First-principles data

Crystal	Space group	Theory	Result
CaSi2	P4332	PET-OMAD-S (machine-learned potential)	lowest zone-centre optic mode frequency (negative when imaginary) 65.36 1/cm
Rh4RuSi5	Cmmm	vdW-DF2	electronic DOS in a window of about ±0.2 eV centered on the Fermi energy 0.612 states/eV per atom